[r2SCAN+rVV10] 4H-Ag in P63/mmc: G-modulus = 32 GPa, tensile modulus = 89 GPa [experiment: Ag (Fm-3m): shear modulus = 30.3 GPa (293 K, isotropic aggregate); Ag (phase not stated): Young's modulus = 80 GPa (polycrystal, 77 K, tape vacuum annealed at 800 C, mainly {110}<uvw> texture, tensile test)]
[r2SCAN] K3Ag2 in C2/c: G-modulus = 5 GPa, tensile modulus = 13 GPa
[r2SCAN] T′-La2PdO4 in #139: G-modulus = 58 GPa, tensile modulus = 154 GPa
[r2SCAN+rVV10] triclinic mercury cadmium ruthenium telluride Hg8Cd3RuTe12 in #1: G-modulus = 11 GPa, tensile modulus = 31 GPa
[r2SCAN] orthorhombic Sc5As4Se in #71: G-modulus = 63 GPa, tensile modulus = 154 GPa
[r2SCAN+rVV10] tetragonal Nb-Au compound Nb2Au3 in #139: G-modulus = 62 GPa, tensile modulus = 167 GPa
[r2SCAN+rVV10] Hg7Cd8RuSe8S8 in P1: G-modulus = 14 GPa, tensile modulus = 38 GPa
[r2SCAN] wulfenite (PbMoO4): G-modulus = 26 GPa, tensile modulus = 70 GPa [experiment: shear modulus = 24 GPa, Young's modulus = 66 GPa]
[r2SCAN] tetragonal Sr-Ga compound Sr5Ga3 in #140: G-modulus = 13 GPa, tensile modulus = 33 GPa
[r2SCAN+rVV10] rhombohedral gallium vanadium fluoride GaVF6 in #148: G-modulus = 46 GPa, tensile modulus = 102 GPa
[r2SCAN] rhombohedral Ag2ZrTeO6 in #148: G-modulus = 74 GPa, tensile modulus = 195 GPa
[r2SCAN] orthorhombic HfGeTe3 in #62: G-modulus = 10 GPa, tensile modulus = 25 GPa
[r2SCAN] monoclinic Y-Zn-Ga compound Y3Zn7Ga4 in #12: G-modulus = 57 GPa, tensile modulus = 141 GPa
[r2SCAN] orthorhombic zirconium niobium boride ZrNbB2 in #38: G-modulus = 173 GPa, tensile modulus = 410 GPa
[r2SCAN] C15 YAl2: G-modulus = 68 GPa, tensile modulus = 162 GPa
[r2SCAN+U] monoclinic Mn(BF4)F in #15: G-modulus = 14 GPa, tensile modulus = 35 GPa
[r2SCAN+rVV10] MoZn16Sn15Sb16As16 in P1: G-modulus = 30 GPa, tensile modulus = 77 GPa
[PBEsol] La4Pb3 in I-43d: G-modulus = 26 GPa, tensile modulus = 67 GPa
[r2SCAN+rVV10] orthorhombic yttrium zirconium nitride Y2ZrN in #71: G-modulus = 31 GPa, tensile modulus = 82 GPa
[r2SCAN+rVV10] triclinic CoIrSb4C6O6F26 in #1: G-modulus = 7 GPa, tensile modulus = 17 GPa
[r2SCAN] rhombohedral Fe-Al compound Fe8Al in #148: G-modulus = 79 GPa, tensile modulus = 203 GPa
[r2SCAN] tetragonal Li-Y-Zn compound LiY4Zn3 in #139: G-modulus = 29 GPa, tensile modulus = 75 GPa
[r2SCAN] rhombohedral copper ruthenium oxide Cu3RuO6 in #148: G-modulus = 71 GPa, tensile modulus = 186 GPa
[r2SCAN] monoclinic CsAs3O8 in #15: G-modulus = 30 GPa, tensile modulus = 78 GPa